First-principles data

| Crystal | Symmetry | Case | Theory | Remark | Result |
|---|---|---|---|---|---|
| Sc6ZrS8 | Fm-3m | neutral Zr-on-Sc antisite defect, 30-atom supercell, referenced to the pure elements | HSE06 | doubtful: it includes the strain energy of another functional's geometry | ΔE_f 1.0 eV |
| LaAuO3 (100) surface | P2_1/m | 11.4 Å thick film | r²SCAN | - | electron affinity (EA) 2.4 eV |